{"formula": "tetragonal W2Ir4CuNi", "sg": "P4/nmm", "xc": "HSE06", "N(E) within ~0.4 eV of EF [states/eV per atom]": 0.409}
{"formula": "monoclinic Co2CuPtRu2Si6", "sg": "Pm", "xc": "PBEsol", "N(E) within ~0.4 eV of EF [states/eV per atom]": 0.465}
{"formula": "orthorhombic MnFe2Ni2Ir7", "sg": "Cmm2", "xc": "HISS", "N(E) within ~0.4 eV of EF [states/eV per atom]": 0.427, "electron spin polarization in an energy window around EF [%]": 1.19, "maximum site-projected spin moment [Bohr magnetons]": 4.230}
{"formula": "trigonal IrRhCoCu", "sg": "P3m1", "case": "up-up-down-down antiferromagnetic order", "xc": "LDA", "N(E) within ~0.4 eV of EF [states/eV per atom]": 1.472, "maximum site-projected spin moment [Bohr magnetons]": 1.367}
{"formula": "trigonal Hf3TaSe7Te", "sg": "P3m1", "xc": "optB88-vdW", "N(E) within ~0.4 eV of EF [states/eV per atom]": 0.269}
{"formula": "Sc2Pd4ZnIn", "sg": "C2/m", "case": "R-3m order", "xc": "BEEF-vdW", "N(E) within ~0.4 eV of EF [states/eV per atom]": 0.573}
{"formula": "tetragonal TiCoNiAl", "sg": "P42/mmc", "xc": "PBEsol+SOC", "N(E) within ~0.4 eV of EF [states/eV per atom]": 0.812, "ΔE vs. F-43m order [meV per atom]": 83.45}
{"formula": "Sr4Mg4SnSb3", "sg": "Pm", "xc": "PBEsol", "N(E) within ~0.4 eV of EF [states/eV per atom]": 0.467}
{"formula": "monoclinic TiNbSi4", "sg": "C2/m", "case": "under biaxial strain of +3% in the (001) plane", "xc": "MGGAC", "N(E) within ~0.4 eV of EF [states/eV per atom]": 0.406}
{"formula": "orthorhombic HfBi2", "sg": "Pnma", "xc": "PBEsol", "N(E) within ~0.4 eV of EF [states/eV per atom]": 0.345}
{"formula": "triclinic C8H6N2O2Te4", "sg": "P-1", "case": "under biaxial strain of +1.5% in the (010) plane", "xc": "rVV10", "N(E) within ~0.4 eV of EF [states/eV per atom]": 0.110, "energy difference ΔE with respect to the unstrained lattice [meV per atom]": 0.543, "⟨σ∥⟩ (tension positive) [GPa]": 0.401}
{"formula": "tetragonal ordered ScCo2Sn0.5Ge0.5", "sg": "P4/nmm", "xc": "r2SCAN+rVV10", "N(E) within ~0.4 eV of EF [states/eV per atom]": 0.459, "electron spin polarization in an energy window around EF [%]": 25.94, "maximum site-projected spin moment [Bohr magnetons]": 0.940}
{"formula": "GeSi4C", "sg": "P3m1", "xc": "LDA", "N(E) within ~0.4 eV of EF [states/eV per atom]": 0.286}
{"formula": "trigonal Ni3Pd6Sn2Bi", "sg": "P3m1", "xc": "HSE03", "N(E) within ~0.4 eV of EF [states/eV per atom]": 0.438}
{"formula": "monoclinic ordered Ge2.5Si1.5C3", "sg": "Cm", "case": "+2% (001) biaxial strain, out-of-plane dimension fixed", "xc": "LDA", "N(E) within ~0.4 eV of EF [states/eV per atom]": 0.088}
{"formula": "Al3B3N4As2", "sg": "P3m1", "case": "-1.5% biaxial strain in the (0001) plane, other dimensions held", "xc": "LDA", "N(E) within ~0.4 eV of EF [states/eV per atom]": 0.097}
{"formula": "BeCu2SnSe4", "sg": "Aem2", "xc": "mTASK", "N(E) within ~0.4 eV of EF [states/eV per atom]": 0.235}
{"formula": "monoclinic Ti5Co2", "sg": "C2/c", "xc": "r2SCAN+rVV10", "remark": "doubtful: the average over energy may be far from the value at the Fermi level itself, and can even change the other way", "N(E) within ~0.4 eV of EF [states/eV per atom]": 0.868}
{"formula": "In2GaAs3", "sg": "C2/m", "xc": "TASK", "N(E) within ~0.4 eV of EF [states/eV per atom]": 0.260}
{"formula": "tetragonal MgFeO2", "sg": "P4/mmm", "xc": "PBEsol+SOC", "N(E) within ~0.4 eV of EF [states/eV per atom]": 0.580, "maximum site-projected spin moment [Bohr magnetons]": 3.566, "largest magnitude of the atomic orbital moment μL [Bohr magnetons]": 0.079}
{"formula": "orthorhombic Zr3Ge4", "sg": "Cmcm", "case": "under biaxial strain of +1% in the (100) plane", "xc": "PBEsol", "N(E) within ~0.4 eV of EF [states/eV per atom]": 0.418, "energy difference ΔE with respect to the unstrained lattice [meV per atom]": 2.334, "⟨σ∥⟩ (tension positive) [GPa]": 2.029}
{"formula": "tetragonal FePd2Au", "sg": "P4/mmm", "case": "two-up, one-down spin sequence", "xc": "LDA", "N(E) within ~0.4 eV of EF [states/eV per atom]": 0.836, "electron spin polarization in an energy window around EF [%]": -10.75, "maximum site-projected spin moment [Bohr magnetons]": 2.913, "energy relative to the FM-initialized state [meV per Fe atom]": 91.79}
{"formula": "IrRhZnAl", "sg": "F-43m", "xc": "HSE06", "remark": "doubtful", "N(E) within ~0.4 eV of EF [states/eV per atom]": 0.222}
{"formula": "rhombohedral Ni3PO7", "sg": "R3m", "xc": "TM", "remark": "not the ground state; doubtful", "N(E) within ~0.4 eV of EF [states/eV per atom]": 0.597}
{"formula": "monoclinic Hf3RhCo4Ir4", "sg": "P2/m", "case": "lattice fixed to that of Ti3RhCo4Ir4", "xc": "PBEsol", "N(E) within ~0.4 eV of EF [states/eV per atom]": 0.955}
{"formula": "orthorhombic Ni6Al5Pb", "sg": "Cmmm", "xc": "WC", "N(E) within ~0.4 eV of EF [states/eV per atom]": 0.415}
{"formula": "In4Al2N5As", "sg": "P3m1", "xc": "OFR2", "N(E) within ~0.4 eV of EF [states/eV per atom]": 0.183}
{"formula": "rhombohedral PuAl3", "sg": "R-3m", "xc": "HSE06", "remark": "not the ground state", "N(E) within ~0.4 eV of EF [states/eV per atom]": 0.309, "electron spin polarization in an energy window around EF [%]": -3.98, "maximum site-projected spin moment [Bohr magnetons]": 4.760}
{"formula": "monoclinic Cu5Au5Sn2", "sg": "P2", "case": "at 10 GPa", "xc": "r2SCAN+SOC", "N(E) within ~0.4 eV of EF [states/eV per atom]": 0.268}
{"formula": "tetragonal Zr9Pd11", "sg": "I4/m", "case": "at 4 GPa", "xc": "LDA", "N(E) within ~0.4 eV of EF [states/eV per atom]": 0.886}
{"formula": "MnRhPt6", "sg": "I4/mmm", "xc": "LDA", "N(E) within ~0.4 eV of EF [states/eV per atom]": 1.166, "maximum site-projected spin moment [Bohr magnetons]": 3.832}
{"formula": "trigonal NbW3S3Se5", "sg": "P3m1", "case": "under biaxial strain of +1% in the (0001) plane", "xc": "r2SCAN-L", "N(E) within ~0.4 eV of EF [states/eV per atom]": 0.251}